DFT results

Crystal; System; Method; Remark; Result
4H-silicon carbide; C–C complex (C_{Si}–C_{Si}), 4H polytype, charge +2, on the Si site with 4 C at 1.88 to 1.89 Å, atom: C with 4 C at 1.49 to 1.85 Å, part of the defect; DFT (r2SCAN); -; ground-state q_Bader(C) 0.06 e
hydroxyl-covered (0001) face of alpha-Al2O3 bearing 15.3 bridged OH groups per square nanometre; "C atom (in a molecule with no bond to the surface; bonded to O and Co; one of 2 alike) of intact adsorbed CoCp(CO)2, adsorbed at an areal density of 0.73/nm²"; r2SCAN on r2SCAN+rVV10 geometries; less sure, as electrons probably drifted into a level that the hole pulls down; "Q_Bader of C (final state, incl. core-hole charge) 0.38 e; screening electrons gained by the adsorbate with the core hole (Bader count, which overstates charge transfer) 0.08"
Ru(0001) surface with a 1/4 ML p(2×2) oxygen adlayer in hcp hollow sites; "C atom (in a molecule with no bond to the surface; bonded to 3 H and Si; C-Si 1.86 Å; one of 2 alike) of intact adsorbed SiMe3(OEt), adsorbed at an areal density of 0.99/nm²"; r2SCAN on r2SCAN+rVV10 geometries; the hole is probably overscreened in this small cell; "Q_Bader of C (final state, incl. core-hole charge) -1.38 e; screening electrons gained by the adsorbate with the core hole (Bader count, which overstates charge transfer) 0.30"
bare Cu(111); "C atom (bonded to 3 H and N; one of 4 alike) of intact adsorbed SiH2(NMe2)2, coverage 1.14 per nm²"; r2SCAN on r2SCAN+rVV10 geometries; the hole is probably overscreened in this small cell; "Q_Bader of C (final state, incl. core-hole charge) -0.77 e; screening electrons gained by the adsorbate with the core hole (Bader count, which overstates charge transfer) 0.54"
pristine TiN(100); "C atom (in C2H6N; bonded to 3 H and N; one of 2 alike) of the adsorbed product of the step ZrCp(NMe2)3 → Zr(C5H5)(NMe2)2* + NMe2*, adsorbed at an areal density of 0.86/nm²"; r2SCAN on r2SCAN+rVV10 geometries; "the program warned about the relaxation's electronic state; the product may have lower forms; the hole is probably overscreened in this small cell"; "Q_Bader of C (final state, incl. core-hole charge) -0.75 e; screening electrons gained by the adsorbate with the core hole (Bader count, which overstates charge transfer) 0.61"
bare Ta(110); "C atom (in CO; bonded to O, and to 4 Ta of the surface) of reacted W(CO)6 (split into C5O5W (on Ta) and CO (on Ta)), coverage 0.81 per nm²"; r2SCAN on r2SCAN+rVV10 geometries; other products may be lower; "Bader atomic charge q(C) in the electronic ground state -0.42 e; Q_Bader of C (final state, incl. core-hole charge) -0.83 e; screening electrons gained by the adsorbate with the core hole (Bader count, which overstates charge transfer) 1.01"
pristine p(2×2)-reconstructed Ge(100) with buckled dimers; "C atom (bonded to 3 H and Si; one of 3 alike) of intact adsorbed SiMe3(OMe), adsorbed at an areal density of 0.78/nm²"; r2SCAN on r2SCAN+rVV10 geometries; -; "Bader atomic charge q(C) in the electronic ground state -0.80 e; Q_Bader of C (final state, incl. core-hole charge) -1.45 e; screening electrons gained by the adsorbate with the core hole (Bader count, which overstates charge transfer) 0.14; CLS_max − CLS_min for C 1s over like atoms (initial state) 0.28 eV"
pristine β-Si3N4(10-10); C atom (bonded to 2 H, C and O) of intact adsorbed EtOH, adsorbed at an areal density of 0.76/nm²; r2SCAN on r2SCAN+rVV10 geometries; a bond of the surface opens; Bader atomic charge q(C) in the electronic ground state 0.36 e
bare, unpassivated (001) surface of the monoclinic polymorph of HfO2; C atom (bonded to 2 F and C) of intact adsorbed hexafluorobutadiene, adsorbed at an areal density of 0.95/nm²; r2SCAN on r2SCAN+rVV10 geometries; "the surface is metastable, as it has a lower form; at best metastable, as a reacted form is lower; a bond of the surface opens"; "Bader atomic charge q(C) in the electronic ground state 1.15 e; Q_Bader of C (final state, incl. core-hole charge) 0.31 e; screening electrons gained by the adsorbate with the core hole (Bader count, which overstates charge transfer) 0.21"
bare AlN(10-10); "C atom (in C2H6N; bonded to 3 H and N; C-N 1.46 Å) of reacted Sn(NMe2)4 (split into C4H12N2Sn (on Al and N), C2H6N (on Al and N) and C2H6N (on Al)), coverage 0.59 per nm²"; r2SCAN on r2SCAN+rVV10 geometries; other products may be lower; "Bader atomic charge q(C) in the electronic ground state 0.39 e; Q_Bader of C (final state, incl. core-hole charge) -0.76 e; screening electrons gained by the adsorbate with the core hole (Bader count, which overstates charge transfer) 0.14"
pristine GaN(10-10); "C atom (in C3H7O; bonded to H, O and 2 C) of reacted iPrOH (split into C3H7O (on Ga) and H (on N)), adsorbed at an areal density of 1.01/nm²"; r2SCAN on r2SCAN+rVV10 geometries; other products may be lower; "Bader atomic charge q(C) in the electronic ground state 0.60 e; Q_Bader of C (final state, incl. core-hole charge) -0.54 e; screening electrons gained by the adsorbate with the core hole (Bader count, which overstates charge transfer) 0.17"
hydroxylated α-cristobalite SiO2(101) (single silanols, 4.9 OH/nm²); "C atom (in C7H9Mn; bonded to 3 C and Mn) of the adsorbed product of the step O-H* + Mn(EtCp)2 → O-Mn(EtCp)* + EtCpH, adsorbed at an areal density of 0.61/nm²"; r2SCAN on r2SCAN+rVV10 geometries; the product may have lower forms; "Bader atomic charge q(C) in the electronic ground state -0.12 e; Q_Bader of C (final state, incl. core-hole charge) -1.22 e; screening electrons gained by the adsorbate with the core hole (Bader count, which overstates charge transfer) 0.12"
hydroxylated m-ZrO2(001) at a bridging OH coverage of 7.5 nm⁻²; "C atom (in C6H17HfN2O; bonded to 2 H, N and C; one of 2 alike) of the adsorbed product of the step O-Hf(NEtMe)3* + H2O → O-Hf(NEtMe)2(OH)* + HNEtMe (earlier: Hf(NEtMe)4 binds at O-H and loses NEtMe as HNEtMe), adsorbed at an areal density of 0.93/nm²"; r2SCAN on r2SCAN+rVV10 geometries; the product may have lower forms; "Bader atomic charge q(C) in the electronic ground state 0.42 e; Q_Bader of C (final state, incl. core-hole charge) -0.71 e; screening electrons gained by the adsorbate with the core hole (Bader count, which overstates charge transfer) 0.12; CLS_max − CLS_min for C 1s over like atoms (initial state) 0.24 eV"
pristine NiSi(010) in the Pnma setting with b as the smallest lattice parameter; "C atom (bonded to O and Co, and to Ni of the surface; one of 2 alike) of intact adsorbed dicobalt hexacarbonyl tert-butylacetylene, adsorbed at an areal density of 0.44/nm²"; r2SCAN on r2SCAN+rVV10 geometries; "the thin slab distorts; the surface is metastable, as it has a lower form; partly dissociated, with a bond stretched by over 18%; a bond of the surface opens"; "Bader atomic charge q(C) in the electronic ground state 0.76 e; Q_Bader of C (final state, incl. core-hole charge) 0.06 e; screening electrons gained by the adsorbate with the core hole (Bader count, which overstates charge transfer) 0.95; CLS_max − CLS_min for C 1s over like atoms (initial state) 0.30 eV"
adsorbate-free Al (111) facet; "C atom (bonded to 3 H and N; one of 4 alike) of intact adsorbed SiMe2(NMe2)2, adsorbed at an areal density of 0.91/nm²"; r2SCAN on r2SCAN+rVV10 geometries; -; Bader atomic charge q(C) in the electronic ground state 0.24 e
bare Co(0001); "C atom (in C2H6Al; bonded to 3 H and Al; C-Al 2.02 Å) of the adsorbed product of the step AlHMe2 → AlMe2* + H*, coverage 1.19 per nm²"; r2SCAN on r2SCAN+rVV10 geometries; the product may have lower forms; "Bader atomic charge q(C) in the electronic ground state -0.67 e; Q_Bader of C (final state, incl. core-hole charge) -1.36 e; screening electrons gained by the adsorbate with the core hole (Bader count, which overstates charge transfer) 0.57"
adsorbate-free (100) surface of Si0.5Ge0.5 with p(2×2)-ordered tilted dimers; "C atom (in CH3; bonded to 3 H, and to Si of the surface) of reacted GaMe3 (split into C2H6Ga (on Ge) and CH3 (on Si)), adsorbed at an areal density of 0.82/nm²"; r2SCAN on r2SCAN+rVV10 geometries; "one random arrangement of the alloy; other products may be lower"; "Bader atomic charge q(C) in the electronic ground state -0.73 e; Q_Bader of C (final state, incl. core-hole charge) -1.36 e; screening electrons gained by the adsorbate with the core hole (Bader count, which overstates charge transfer) 0.23"
Ta2O5 (amorphous, 4.7 surface OH per nm²); C atom (bonded to 3 H and C) of intact adsorbed EtSH, adsorbed at an areal density of 0.79/nm²; r2SCAN on r2SCAN+rVV10 geometries; "one small patch, and a learned potential made the glass; the surface is metastable, as it has a lower form"; "Bader atomic charge q(C) in the electronic ground state -0.01 e; Q_Bader of C (final state, incl. core-hole charge) -1.13 e; screening electrons gained by the adsorbate with the core hole (Bader count, which overstates charge transfer) 0.10"
bare C54-TiSi2(001); C atom (bonded to 3 H and B) of intact adsorbed BMe3, coverage 0.64 per nm²; r2SCAN on r2SCAN+rVV10 geometries; "the thin slab distorts; the surface is metastable, as it has a lower form; a bond of the surface opens"; "Bader atomic charge q(C) in the electronic ground state -0.63 e; Q_Bader of C (final state, incl. core-hole charge) -1.34 e; screening electrons gained by the adsorbate with the core hole (Bader count, which overstates charge transfer) 0.54"
pristine MgO(100); C atom (bonded to H, O and 2 C) of intact adsorbed AlMe2(OiPr), adsorbed at an areal density of 0.71/nm²; r2SCAN on r2SCAN+rVV10 geometries; -; "Bader atomic charge q(C) in the electronic ground state 0.65 e; Q_Bader of C (final state, incl. core-hole charge) -0.51 e; screening electrons gained by the adsorbate with the core hole (Bader count, which overstates charge transfer) 0.10"
pristine β-Ga2O3(010); "C atom (in C4H12NSi; bonded to 3 H and N; 2.3 Å above the adsorbate-free surface's top heavy atom) of reacted SiMe2(NMe2)2 (split into C4H12NSi (on Ga and O) and C2H6N (on Ga)), adsorbed at an areal density of 0.73/nm²"; r2SCAN on r2SCAN+rVV10 geometries; "the surface is metastable, as it has a lower form; other products may be lower"; "Bader atomic charge q(C) in the electronic ground state 0.25 e; Q_Bader of C (final state, incl. core-hole charge) -0.82 e; screening electrons gained by the adsorbate with the core hole (Bader count, which overstates charge transfer) 0.15"
clean diamond(100)-(2×1) surface with symmetric dimers; C atom (bonded to 3 H and C) of intact adsorbed acetic acid, adsorbed at an areal density of 0.99/nm²; r2SCAN on r2SCAN+rVV10 geometries; "a lower magnetic state wasn't used; at best metastable, as a reacted form is lower"; "Bader atomic charge q(C) in the electronic ground state 0.00 e; Q_Bader of C (final state, incl. core-hole charge) -1.13 e; screening electrons gained by the adsorbate with the core hole (Bader count, which overstates charge transfer) 0.28"
pristine In0.5Ga0.5As(110); "C atom (bonded to H and 2 C; one of 3 alike) of intact adsorbed pyridine, adsorbed at an areal density of 0.69/nm²"; r2SCAN on r2SCAN+rVV10 geometries; "the alloy is an ordered stand-in; less sure, as electrons probably drifted into a level that the hole pulls down"; "Q_Bader of C (final state, incl. core-hole charge) -1.23 e; screening electrons gained by the adsorbate with the core hole (Bader count, which overstates charge transfer) 0.36"
clean (100) facet of the cubic polymorph of TaN (distorted structure); C atom (bonded to 3 H and Al) of intact adsorbed AlMe2Cl, adsorbed at an areal density of 0.65/nm²; r2SCAN on r2SCAN+rVV10 geometries; "the thin slab distorts; the surface is metastable, as it has a lower form"; Bader atomic charge q(C) in the electronic ground state -0.68 e
adsorbate-free Mo (110) facet; "C atom (in C10H24N3W; bonded to 3 H and C; one of 6 alike) of reacted W(NtBu)2(NMe2)2 (split into C10H24N3W (on Mo) and C2H6N (on Mo)), adsorbed at an areal density of 0.65/nm²"; r2SCAN on r2SCAN+rVV10 geometries; other products may be lower; "Bader atomic charge q(C) in the electronic ground state 0.00 e; CLS_max − CLS_min for C 1s over like atoms (initial state) 0.50 eV"
an extra C atom in amorphous Ti47N33O20; in one cell, at the most stable site, with nearby atoms Ti 2.04, Ti 2.11, Ti 2.12, Ti 2.18, Ti 2.21, Ti 2.24 Å away; DFT (r2SCAN); "a most stable site has a host atom moved to another place, and a lower one may have been missed; a learned potential made the glass"; "C net atomic charge (Bader partitioning) -2.02 e; approximate volume change per added C atom 2.5 Å^3; maximum atomic displacement in the host (occurring for N) 2.80 Å"
Si(100)-(2×1):H with H–Si–Si–H dimers; "C atom (in C5HCuF6O2; bonded to 3 F and C; one of 2 alike) of the adsorbed product of the step Si-H* + Cu(hfac)2 → Si-Cu(hfac)* + Hhfac, adsorbed at an areal density of 0.85/nm²"; r2SCAN on r2SCAN+rVV10 geometries; the product may have lower forms; "Bader atomic charge q(C) in the electronic ground state 1.85 e; Q_Bader of C (final state, incl. core-hole charge) 0.89 e; screening electrons gained by the adsorbate with the core hole (Bader count, which overstates charge transfer) 0.18; CLS_max − CLS_min for C 1s over like atoms (initial state) 0.10 eV"
Ir(111)-(2×2) with 0.25 ML of O in fcc sites; "C atom (in C3H9AlN; bonded to 3 H and N; one of 3 alike) of reacted AlH3(NMe3) (split into C3H11AlN (on Ir and O) and H (on Ir)), adsorbed at an areal density of 0.98/nm²"; r2SCAN on r2SCAN+rVV10 geometries; "other products may be lower; the hole is probably overscreened in this small cell"; "Q_Bader of C (final state, incl. core-hole charge) -0.82 e; screening electrons gained by the adsorbate with the core hole (Bader count, which overstates charge transfer) 0.36"